Calculated properties

We ran r2SCAN on Li2BaPa2O7 (I4/mmm) and found that its cell volume per atom is 15.0 A^3/atom.

When CaPd4Ga2 (P42/mnm) is calculated with r2SCAN, the L* value is 81, the a* is 1, the b* value is 2 and the CIE 1976 a,b chroma is 3.

When the 155Gd Mössbauer spectrum of GdCu2Zn3 (P6/mmm) is calculated with r2SCAN, the Gd isomer shift relative to the SmPd3 source is 0.43 mm/s, the nuclear quadrupole coupling constant of gadolinium is 2.68 mm/s, the V_zz(Gd) is 6.10 ×10²¹ V/m² and the electric field gradient asymmetry η at the gadolinium nucleus is 0.01.

When C2H4LiN5O6 (C2/c) is calculated with r2SCAN+rVV10, the effective mass of conduction electrons along a direction inclined 2° to the reciprocal lattice vector a* is 1.9 m0, the effective electron mass at 2° to the c direction is 16 m0 and the m_e* along b is 17 m0.

We ran r2SCAN on Li2MnPtO6 (C2) and found that its Mn 3d projected DOS at the Fermi level (states/eV per Mn atom) is 0.15, its Pt 5d projected DOS at the Fermi level (states/eV per Pt atom) is 0.58 and its O 2p projected DOS at the Fermi level (states/eV per O atom) is 0.23.

When the 99Ru Mössbauer spectrum of Gd2Ru2Ir3B4 (Fmmm) is calculated with r2SCAN, the Ru isomer shift relative to Ru metal is -0.30 mm/s, the nuclear quadrupole coupling constant of ruthenium is 0.42 mm/s, the V_zz(Ru) is 5.42 ×10²¹ V/m² and the electric field gradient asymmetry η at the ruthenium nucleus is 0.55.

We ran r2SCAN on CaCoPN (P4/nmm) and found that its L* value is 61, its a* is -5, its b* value is -2 and its CIE 1976 a,b chroma is 6.

We ran r2SCAN on MoNi14Ge (P4/mmm) and found that its magnetic moment per atom is 0.00 μB/atom.